Computed values

According to DFT (LDA), GeCo in Pm3̄m (no spin) (remark: doubtful) has an average DOS within approximately ±0.4 eV of the Fermi level of 1.054 states/eV per atom.